Simulation summary

Compound & Symmetry & System & Theory & Remark & Result \\
\hline
gas-phase dissociative electron attachment e⁻ + ZrCl3(dmae) → ZrCl2(dmae)⁻ + Cl & - & dmae: 2-dimethylaminoethoxo & ωB97M-V//ωB97X-D3(BJ) & not checked against measurements & 0 K thermochemical threshold energy 4.38 eV \\
Ag_6 cluster on the hydroxylated (-111) surface of monoclinic HfO$_2$ with 2.3 nm⁻² terminal OH and 2.3 nm⁻² bridging OH & - & lowest form found, unreacted with the surface & GGA-PBEsol & the same calculation in r2SCAN+rVV10 missed its lab check & island binding energy per atom with respect to well-separated adatoms (> 0 if bound) 1.31 eV; dissociation energy for loss of one atom as an isolated adatom 1.94 eV; per-atom energy with the bulk metal as zero 1.13 eV; E$_b$ = (E$_{slab}$ + n E$_{atom}$ − E$_{cluster}$/slab)/n 1.96 eV; E$_{frag}$ (4 + 2 atoms, fragments adsorbed) 1.13 eV; E$_{frag}$ (3 + 3 atoms, fragments adsorbed) 2.11 eV \\
RuO$_2$ & P4$_2$/mnm & rutile-type structure, in tension along [001], other stresses relaxed & r²SCAN & - & elastic modulus E in the small-strain limit 438 GPa \\
initially bare Al(110), then modified (added Cl: 4.4 per nm²) & - & recoil ejection of Cl from the surface, kick along the outward normal to the Cl atom, which has 1 Cl-Al bond to the surface and is outermost, 0.90 nm² cell at 0 K & r²SCAN & this method missed its lab check on differences between elements' cohesive energies & energy required to fully detach neutral Cl without re-optimisation of any atomic positions 3.77 eV \\